DFT (PBEsol) gives orthorhombic Hf3Au6Zn2Ga in Immm, no. 71 a computed band-gap energy of 0.0 eV.
DFT (PBEsol) gives SrBa2PbTeSe3 in Pm a computed band-gap energy of 1.9 eV.